Crystal & System & Theory & Remark & F-F distance at the transition state, a bond that the reaction breaks [Å] & Lower bound on the magnitude of the transition-state imaginary frequency [1/cm] \\
\hline
Si$_{0.5}$Ge$_{0.5}$(100)-(2×1) with one F per dimer atom & etch step F2(g) → F (on a further Ge and a further Ge) + F (on its neighbour Si), with the surface's Ge-Ge parted (the first reaction of F2 near the Ge-Si back bond of (*Si)2GeF2; once the site has reacted with 1 F2), Ge site with initial d(Ge–F) = 1.72, 1.77 Å and d(Ge–Si) = 2.39, 2.40 Å, 1.22 nm² supercell & r2SCAN+rVV10 & one random arrangement of the alloy; the saddle may be that of another motion & 1.41 & 86 \\